Computed values

Janus monolayer TaOFCl of NbOI2 type with F on top and Cl on the bottom, initialized with a polar distortion and relaxed; r2SCAN (remark: the same calculation in r2SCAN+rVV10 missed its lab check; it has no polar well); δ_M along the M–O chain axis 0.000 Å